DFT results

We ran r2SCAN+rVV10 on the band of the bend of OH bonded to Si (one mode per cell) at the reacting site before the step O-H* + (O)2MoCl3* → (O)3MoCl2* + HCl (earlier: MoCl5 binds at O-H and loses Cl as HCl, then the grafted group loses Cl as HCl to another O-H) on amorphous SiO2 with 4.1 OH per nm² (1.5 nm² cell) (remark: one small patch, and a learned potential made the glass; noisy force constants) and found that its share of the named motion in the band is 79 %.